{"formula": "CdZnO₂", "sg": "P3m1", "case": "(112̄0)-oriented surface, film 6.9 angstroms in thickness", "xc": "HSE06@PBE", "calculated lowest direct band-gap energy E_dir [eV]": 2.217}
{"formula": "VSn₄S₁₀", "sg": "C2/m", "xc": "PBE+D3(BJ)", "largest single-site spin moment (m_max) [μB]": 0.906}
{"formula": "Rb₂ClI", "sg": "P4/mmm", "case": "(110)-oriented surface, film 14.6 angstroms in thickness", "xc": "r2SCAN+rVV10", "CBM depth below vacuum [eV]": 1.25}
{"formula": "Ag3In2BiO6", "sg": "C2/m", "xc": "PBE", "cell volume per atom [Å³/atom]": 16.8}
{"formula": "InGaPAs", "sg": "R3m", "case": "(112̄0)-oriented surface, film 4.1 angstroms in thickness", "xc": "PBE", "calculated lowest direct band-gap energy E_dir [eV]": 1.860}
{"formula": "HfTiSi₂", "sg": "P2₁/m", "xc": "PBE", "density of states N(E) averaged over approximately EF ± 0.2 eV [states/eV per atom]": 0.273}
{"formula": "In₂SeS", "case": "Te_{Se} in a sheet, substituted fraction x = 1/9", "xc": "HSEsol", "remark": "doubtful", "CBM depth below vacuum [eV]": 4.20}
{"formula": "TaSnSe₄", "sg": "P3̄m1", "case": "Nb_{Ta}, x_Nb = 16.7%", "xc": "PBE+D3(BJ)", "remark": "doubtful", "density of states N(E) averaged over approximately EF ± 0.4 eV [states/eV per atom]": 0.552}